Computed values

With AM05, we obtain for ZrVC (#65) (remark: doubtful: it includes the strain energy of another functional's geometry) a formation enthalpy of -0.52 eV per atom. Calculations on MgNi (#123) with LDA yield a V/N of 13.0 Å³/atom. Calculations on Ti$_{3}$Ge$_{2}$Si$_{4}$ (#21) with PBEsol yield a bulk modulus K of 145 GPa. Calculations on KGaTe2 (I4/mcm) with r²SCAN yield a V/N of 32.6 Å³/atom.